Computed values

| compound | case | method | remark | result |
|---|---|---|---|---|
| amorphous In-Ga oxide (In:Ga = 1:5) | Ga atom (bonded to 4 O; 2.84 Å from the defect) at an O vacancy (charge +2; the missing O was bonded to 3 Ga; nearest metals Ga at 2.1 Å, Ga at 2.5 Å, Ga at 2.8 Å, Ga at 3.1 Å and Ga at 3.2 Å) | HSE06 on r2SCAN geometries | such values missed their lab check; a learned potential made the glass; the sign means little, as η is near 1 | C_Q(⁷¹Ga) 14.2 MHz |
| a-GaZnO (Ga:Zn = 2:1) | Ga atom (bonded to 5 O; to 4 O without the defect; 2.91 Å from the defect) at an O vacancy (charge +2; the missing O was bonded to 2 Ga and 1 Zn; nearest metals Zn at 2.2 Å, Ga at 2.9 Å, Ga at 3.4 Å, Ga at 3.4 Å and Zn at 3.4 Å) | LAK on r2SCAN geometries | such values missed their lab check; a learned potential made the glass; includes a lasting rearrangement of the glass | C_Q(⁷¹Ga) 24.0 MHz |
| non-crystalline In–Ga–Zn oxide with [In]:[Ga]:[Zn] = 1:4:1 | Ga atom (bonded to 4 O; 3.65 Å from the defect) at an O vacancy (charge 0; the missing O was bonded to 3 Ga and 1 Zn; nearest metals Ga at 1.4 Å, Ga at 1.8 Å, Ga at 2.4 Å, Zn at 2.5 Å and Ga at 3.7 Å) | r²SCAN | such values missed their lab check; a learned potential made the glass; the sign means little, as η is near 1 | C_Q(⁷¹Ga) 10.6 MHz; EFG asymmetry parameter η 0.96 |
| amorphous Ga-Zn oxide (Ga:Zn = 1:1) | Ga atom (bonded to 4 O at 1.79 to 1.92 Å), defect-free, quenched sample 6 | HSE06 on r2SCAN geometries | such values missed their lab check; a learned potential made the glass | C_Q(⁷¹Ga) -26.2 MHz |
| non-crystalline In–Ga–Zn oxide with [In]:[Ga]:[Zn] = 2:3:1 | Ga atom (bonded to 5 O at 1.87 to 2.15 Å), non-defective cell, melt-quench realization 7 | r²SCAN | such values missed their lab check; a learned potential made the glass | C_Q(⁷¹Ga) 29.7 MHz; EFG asymmetry parameter η 0.26 |
| a-InGaO (In:Ga = 1:1) | Ga atom (bonded to 4 O; 3.15 Å from the defect) at an O vacancy (charge +2; the missing O was bonded to 2 In and 1 Ga; nearest metals In at 2.1 Å, In at 2.7 Å, Ga at 3.0 Å, Ga at 3.0 Å and Ga at 3.2 Å) | LAK on r2SCAN geometries | such values missed their lab check; a learned potential made the glass; includes a lasting rearrangement of the glass | C_Q(⁷¹Ga) 12.9 MHz |
| amorphous In-Ga-Zn oxide (In:Ga:Zn = 3:2:1) | Ga atom (bonded to 5 O; 3.21 Å from the defect) at an O vacancy holding two H (charge +2; as one H on metal and a hydroxyl; the missing O was bonded to 2 In, 1 Ga and 1 Zn; nearest metals Zn at 1.8 Å, Ga at 1.9 Å, In at 2.8 Å, In at 2.8 Å and In at 3.2 Å) | LAK on r2SCAN geometries | such values missed their lab check; a learned potential made the glass | C_Q(⁷¹Ga) -29.4 MHz |
| non-crystalline In–Ga–Zn oxide with [In]:[Ga]:[Zn] = 3:1:1 | Ga atom (bonded to 4 O at 1.82 to 1.93 Å), non-defective cell, melt-quench realization 7 | r²SCAN | such values missed their lab check; a learned potential made the glass | C_Q(⁷¹Ga) -16.0 MHz; EFG asymmetry parameter η 0.66 |
| amorphous-phase Ga2O3 | Ga atom (bonded to 5 O; 3.85 Å from the defect) at an O vacancy (charge +2; the missing O was bonded to 3 Ga; nearest metals Ga at 2.4 Å, Ga at 2.5 Å, Ga at 2.7 Å, Ga at 3.1 Å and Ga at 3.7 Å) | HSE06 on r2SCAN geometries | such values missed their lab check; a learned potential made the glass; includes a lasting rearrangement of the glass | C_Q(⁷¹Ga) 10.7 MHz |
| non-crystalline In–Ga–Zn oxide with [In]:[Ga]:[Zn] = 1:2:1 | Ga atom (bonded to 4 O; 3.91 Å from the defect) at an O vacancy (charge +2; the missing O was bonded to 1 In, 1 Ga and 1 Zn; nearest metals In at 2.1 Å, Zn at 2.3 Å, Ga at 2.6 Å, Ga at 3.7 Å and Ga at 3.9 Å) | r²SCAN | such values missed their lab check; a learned potential made the glass | C_Q(⁷¹Ga) -13.4 MHz; EFG asymmetry parameter η 0.52 |
| amorphous In-Ga oxide (In:Ga = 2:1) | Ga atom (neighbours O at 1.83, 1.86, 1.86, 2.02 and 2.34 Å; nearest metal In at 3.11 Å; 3.08 Å from the defect) at interstitial H (charge +1; as a hydroxyl; nearest metals Ga at 2.4 Å, In at 2.6 Å, Ga at 2.8 Å, Ga at 2.9 Å and In at 3.0 Å) | HSE06 on r2SCAN geometries | such values missed their lab check; a learned potential made the glass | C_Q(⁷¹Ga) 27.3 MHz; EFG asymmetry parameter η 0.03 |
| a-InGaO (In:Ga = 1:2) | Ga atom (neighbours O at 1.84, 1.94, 1.95 and 2.01 Å; H at 1.64 Å; nearest metal Ga at 3.06 Å; 1.64 Å from the defect) at an O vacancy holding one H (charge +1; as H on metal; the missing O was bonded to 1 In and 2 Ga; nearest metals Ga at 1.9 Å, In at 2.2 Å, Ga at 2.3 Å, Ga at 3.1 Å and Ga at 3.7 Å) | r²SCAN | such values missed their lab check; a learned potential made the glass; the sign means little, as η is near 1 | C_Q(⁷¹Ga) -6.1 MHz; EFG asymmetry parameter η 0.96 |
| amorphous Ga-Zn oxide (Ga:Zn = 5:1) | Ga atom (bonded to 5 O; 2.03 Å from the defect) at an O vacancy holding one H (charge +1; as H on metal; the missing O was bonded to 3 Ga; nearest metals Ga at 1.8 Å, Ga at 1.8 Å, Ga at 2.0 Å, Zn at 2.9 Å and Ga at 3.0 Å) | r²SCAN | such values missed their lab check; a learned potential made the glass | C_Q(⁷¹Ga) -14.9 MHz; EFG asymmetry parameter η 0.51 |
| amorphous In-Ga-Zn oxide (In:Ga:Zn = 2:1:1) | Ga atom (bonded to 4 O; to 5 O without the defect; 2.37 Å from the defect) at an O vacancy (charge +2; the missing O was bonded to 3 In and 1 Ga; nearest metals In at 2.2 Å, In at 2.3 Å, Ga at 2.4 Å, In at 2.5 Å and In at 3.3 Å) | r²SCAN | such values missed their lab check; a learned potential made the glass; the sign means little, as η is near 1 | C_Q(⁷¹Ga) -14.4 MHz; EFG asymmetry parameter η 0.99 |
| amorphous In-Ga-Zn oxide (In:Ga:Zn = 1:3:6) | Ga atom (bonded to 4 O at 1.82 to 1.89 Å) (the lower in coupling of 2 such), defect-free, quenched sample 7 | r²SCAN | such values missed their lab check; a learned potential made the glass | C_Q(⁷¹Ga) 13.0 MHz; EFG asymmetry parameter η 0.37 |
| non-crystalline In–Ga–Zn oxide with [In]:[Ga]:[Zn] = 1:3:2 | Ga atom (bonded to 4 O; 3.13 Å from the defect) at interstitial H (charge +1; as a hydroxyl; nearest metals Ga at 2.3 Å, Ga at 2.4 Å, Zn at 2.5 Å, Zn at 2.9 Å and Ga at 3.1 Å) | r²SCAN | such values missed their lab check; a learned potential made the glass; includes a lasting rearrangement of the glass | C_Q(⁷¹Ga) -18.7 MHz; EFG asymmetry parameter η 0.79 |
| non-crystalline In–Ga–Zn oxide with [In]:[Ga]:[Zn] = 1:1:4 | Ga atom (bonded to 4 O; 3.56 Å from the defect) at interstitial H (charge -1; as H on metal; nearest metals Zn at 1.6 Å, Zn at 1.8 Å, Zn at 2.7 Å, Zn at 3.0 Å and Ga at 3.1 Å) | r²SCAN | such values missed their lab check; a learned potential made the glass; usually not the lowest form at this charge | C_Q(⁷¹Ga) -11.8 MHz; EFG asymmetry parameter η 0.39 |
| non-crystalline In–Ga–Zn oxide with [In]:[Ga]:[Zn] = 2:1:2 | Ga atom (with a share of the trapped electrons; neighbours O at 1.94, 1.96 and 1.97 Å; nearest metal Zn at 2.61 Å; 1.34 Å from the defect) at an O vacancy (charge 0; the missing O was bonded to 2 Ga and 1 Zn; nearest metals Ga at 1.3 Å, Zn at 1.9 Å, Ga at 2.7 Å, Zn at 2.8 Å and In at 3.4 Å) | HSE06 on r2SCAN geometries | such values missed their lab check; a learned potential made the glass; includes a lasting rearrangement of the glass | C_Q(⁷¹Ga) -23.9 MHz; EFG asymmetry parameter η 0.12 |